First-principles data

compound, space group, method, mean distance between the platinum site and the 2 closest atoms [Å]
C6H8Cl2N2Pt, P2/c, r2SCAN+rVV10, 2.030